r²SCAN+U predicts that monoclinic InNiF$_6$ [P2/c, No. 13] has a calculated min. direct gap of 1.22 eV.
Experiment gives Ba2LaBiO6 (monoclinic double perovskite, C2/m) an optical gap of 1.77 eV (powder, diffuse reflectance). PBE gives Ba2LaBiO6 [P21/c] a calculated min. direct gap of 1.97 eV.
r2SCAN gives MnCN2 [I-42d] a calculated min. direct gap of 2.64 eV.
HSE06 predicts that triclinic Hg$_2$B$_2$O$_5$ [P-1, No. 2] has a calculated min. direct gap of 4.08 eV.
r²SCAN+U+rVV10 gives monoclinic Mn$_2$LiKO$_4$ [C2/m, No. 12] a calculated min. direct gap of 2.14 eV.
HSE06 predicts that tetragonal protactinium pentafluoride [I4/m, No. 87] has a calculated min. direct gap of 6.61 eV.
HSE06 gives high-temperature copper(I) cyanide a calculated min. direct gap of 4.07 eV.
HSE06 gives cubic InPtHfLi [F-43m, No. 216] a calculated min. direct gap of 2.29 eV.
HSE06 predicts that LiLaTa2O7 [I-4m2] has a calculated min. direct gap of 4.12 eV, a crystallographic density D$_x$ of 6.91 g/cm3 and a ΔE vs. competing phases of 68 meV per atom.
HSE06 predicts that Rb2AgCoCl6 [Fm-3m] has a calculated min. direct gap of 2.60 eV.
HSE06 predicts that monoclinic LuNaRb$_2$Br$_6$ [P2$_1$/c, No. 14] has a calculated min. direct gap of 5.86 eV.
HSE06 gives rhombohedral MgPbO$_3$ [R3c, No. 161] a calculated min. direct gap of 2.20 eV, a crystallographic density D$_x$ of 7.76 g/cm3 and a ΔE vs. competing phases of 4 meV per atom.
r2SCAN predicts that monoclinic LaLiO$_2$ [P2$_1$/c, No. 14] has a calculated min. direct gap of 4.51 eV.
HSE06 predicts that monoclinic TlP$_6$Cl [Cm, No. 8] has a calculated min. direct gap of 1.75 eV.
r²SCAN0 gives LiBaAlF6 [F-43m] a calculated min. direct gap of 11.58 eV, a crystallographic density D$_x$ of 4.06 g/cm3 and a ΔE vs. competing phases of 40 meV per atom.
HSE06 gives orthorhombic VCrI$_4$ [Imma, No. 74] a calculated min. direct gap of 1.84 eV.